Q: What does r²SCAN give for La<sub>2</sub>Pd<sub>4</sub>AuGe<sub>3</sub> (P-4m2, tetragonal)?
A: The colour CIELAB (L*) is 75, the colour CIELAB (a*) is -1, the colour CIELAB (b*) is 5 and the colour CIELAB (C*) is 5.

Task: estimate the r2SCAN+rVV10 result for CaY6Te8 (Fm-3m).
Answer: colour CIELAB (L*) 47, colour CIELAB (a*) -3, colour CIELAB (b*) -23 and colour CIELAB (C*) 23

Task: estimate the r²SCAN result for La<sub>3</sub>RhC<sub>4</sub> (C2/m, monoclinic).
Answer: colour CIELAB (L*) 70, colour CIELAB (a*) 7, colour CIELAB (b*) 8 and colour CIELAB (C*) 11

Task: estimate the r²SCAN result for CaPtSn<sub>2</sub> (Cmcm, orthorhombic).
Answer: colour CIELAB (L*) 78, colour CIELAB (a*) -2, colour CIELAB (b*) 0.00 and colour CIELAB (C*) 2

Task: estimate the r²SCAN result for Y<sub>2</sub>RuAlC (P4/mmm, tetragonal).
Answer: colour CIELAB (L*) 76, colour CIELAB (a*) 1, colour CIELAB (b*) -6 and colour CIELAB (C*) 6

Task: estimate the r2SCAN+rVV10 result for AgSc<sub>2</sub>InTe<sub>4</sub> (Cmcm, orthorhombic).
Answer: colour CIELAB (L*) 73, colour CIELAB (a*) 1, colour CIELAB (b*) 2 and colour CIELAB (C*) 2

Task: estimate the r²SCAN result for Sc3TaRh12 (P4/mmm).
Answer: colour CIELAB (L*) 83, colour CIELAB (a*) 1, colour CIELAB (b*) 10 and colour CIELAB (C*) 10

Q: What does r²SCAN give for LaScW<sub>2</sub>C<sub>3</sub> (Cm, monoclinic)?
A: The colour CIELAB (L*) is 71, the colour CIELAB (a*) is 5, the colour CIELAB (b*) is 1 and the colour CIELAB (C*) is 5.

Q: What does r²SCAN give for Y3PdPt2 (Cmmm)?
A: The colour CIELAB (L*) is 75, the colour CIELAB (a*) is 2, the colour CIELAB (b*) is 15 and the colour CIELAB (C*) is 15.

Q: What does r²SCAN give for Sc2Rh4Ga3 (C2/m)?
A: The colour CIELAB (L*) is 75, the colour CIELAB (a*) is 2, the colour CIELAB (b*) is 5 and the colour CIELAB (C*) is 6.

Task: estimate the r²SCAN result for ZrIr3 (P63/mmc).
Answer: colour CIELAB (L*) 79, colour CIELAB (a*) 3, colour CIELAB (b*) 1 and colour CIELAB (C*) 3

Task: estimate the r²SCAN result for PuAgSn (P6<sub>3</sub>/mmc, hexagonal).
Answer: colour CIELAB (L*) 78, colour CIELAB (a*) -1, colour CIELAB (b*) 4 and colour CIELAB (C*) 4

Task: estimate the r²SCAN result for YGa<sub>2</sub>Al (P4/mmm, tetragonal).
Answer: colour CIELAB (L*) 87, colour CIELAB (a*) -2, colour CIELAB (b*) 0.00 and colour CIELAB (C*) 2

Q: What does r²SCAN give for Mg4InGa3 (P4/mmm)?
A: The colour CIELAB (L*) is 87, the colour CIELAB (a*) is 30, the colour CIELAB (b*) is -2 and the colour CIELAB (C*) is 30.

Task: estimate the r²SCAN result for Ca<sub>2</sub>PdSi<sub>2</sub> (P4/mbm, tetragonal).
Answer: colour CIELAB (L*) 76, colour CIELAB (a*) 4, colour CIELAB (b*) -7 and colour CIELAB (C*) 8

Q: What does r²SCAN give for MgRhPt<sub>2</sub> (Cmmm, orthorhombic)?
A: The colour CIELAB (L*) is 87, the colour CIELAB (a*) is 0.00, the colour CIELAB (b*) is 5 and the colour CIELAB (C*) is 5.

Q: What does r²SCAN give for Rh<sub>3</sub>AuGa<sub>2</sub> (P4/mmm, tetragonal)?
A: The colour CIELAB (L*) is 80, the colour CIELAB (a*) is -4, the colour CIELAB (b*) is 2 and the colour CIELAB (C*) is 5.

Task: estimate the r2SCAN+rVV10 result for NiSe<sub>2</sub> (P-3m1, trigonal).
Answer: colour CIELAB (L*) 84, colour CIELAB (a*) -4, colour CIELAB (b*) 2 and colour CIELAB (C*) 4

Q: What does r²SCAN give for NbPSe (Immm, orthorhombic)?
A: The colour CIELAB (L*) is 74, the colour CIELAB (a*) is -1, the colour CIELAB (b*) is -4 and the colour CIELAB (C*) is 4.

Q: What does r²SCAN give for HfPd<sub>6</sub>Au<sub>2</sub> (P4<sub>2</sub>/mnm, tetragonal)?
A: The colour CIELAB (L*) is 78, the colour CIELAB (a*) is 2, the colour CIELAB (b*) is 3 and the colour CIELAB (C*) is 4.

Task: estimate the r²SCAN result for In3Ga7 (C2/m).
Answer: colour CIELAB (L*) 95, colour CIELAB (a*) 0.00, colour CIELAB (b*) 0.00 and colour CIELAB (C*) 0.00

Task: estimate the r²SCAN result for TiTa<sub>2</sub>Si<sub>6</sub> (C222, orthorhombic).
Answer: colour CIELAB (L*) 76, colour CIELAB (a*) -3, colour CIELAB (b*) -1 and colour CIELAB (C*) 4

Q: What does r²SCAN give for CaPd<sub>2</sub>SbH (Cmcm, orthorhombic)?
A: The colour CIELAB (L*) is 64, the colour CIELAB (a*) is 1, the colour CIELAB (b*) is -1 and the colour CIELAB (C*) is 2.

Q: What does r2SCAN+rVV10 give for La6GeAs2Se3 (C2/m)?
A: The colour CIELAB (L*) is 58, the colour CIELAB (a*) is -3, the colour CIELAB (b*) is -6 and the colour CIELAB (C*) is 7.

Q: What does r²SCAN give for BaAg<sub>5</sub>Al<sub>7</sub> (Imm2, orthorhombic)?
A: The colour CIELAB (L*) is 85, the colour CIELAB (a*) is 0.00, the colour CIELAB (b*) is -1 and the colour CIELAB (C*) is 1.

Q: What does r²SCAN give for Pd<sub>4</sub>AgZn<sub>5</sub> (P4/mmm, tetragonal)?
A: The colour CIELAB (L*) is 82, the colour CIELAB (a*) is 3, the colour CIELAB (b*) is 14 and the colour CIELAB (C*) is 14.

Q: What does r²SCAN give for Eu<sub>3</sub>Rh<sub>8</sub>B<sub>6</sub> (Fmmm, orthorhombic)?
A: The colour CIELAB (L*) is 75, the colour CIELAB (a*) is 1, the colour CIELAB (b*) is 3 and the colour CIELAB (C*) is 3.

Q: What does r²SCAN give for Zr<sub>4</sub>PdAl (I422, tetragonal)?
A: The colour CIELAB (L*) is 80, the colour CIELAB (a*) is 2, the colour CIELAB (b*) is 2 and the colour CIELAB (C*) is 2.

Q: What does r²SCAN give for Ba<sub>3</sub>Ni<sub>4</sub>Ga<sub>2</sub> (C2/m, monoclinic)?
A: The colour CIELAB (L*) is 77, the colour CIELAB (a*) is 1, the colour CIELAB (b*) is 1 and the colour CIELAB (C*) is 1.

Task: estimate the r²SCAN result for TiFeCuGa (F-43m, cubic).
Answer: colour CIELAB (L*) 73, colour CIELAB (a*) 1, colour CIELAB (b*) -2 and colour CIELAB (C*) 3

Q: What does r²SCAN give for CaRuPd<sub>2</sub>Ga<sub>4</sub> (R-3m, rhombohedral)?
A: The colour CIELAB (L*) is 78, the colour CIELAB (a*) is -3, the colour CIELAB (b*) is 11 and the colour CIELAB (C*) is 11.

Task: estimate the r²SCAN result for La<sub>6</sub>CoIr<sub>2</sub>Pd (R3, rhombohedral).
Answer: colour CIELAB (L*) 75, colour CIELAB (a*) -1, colour CIELAB (b*) 1 and colour CIELAB (C*) 2